First-principles data

InGaZnO4 (amorphous, low density, 5.53 g/cm³), O atom (bonded to 2 Ga and 1 Zn; 3.44 Å from the defect) at interstitial H (charge -1; as a hydroxyl; nearest metals Zn at 2.4 Å, Zn at 2.4 Å, Ga at 2.5 Å, In at 2.9 Å and Ga at 2.9 Å) | r²SCAN (remark: such values missed their lab check; a learned potential made the glass; metals trap two of the electrons, and in HSE06 such forms are almost never as stable as charge +1; includes a lasting rearrangement of the glass) | ¹⁷O C_Q 4.56 MHz | electric field gradient asymmetry parameter 0.22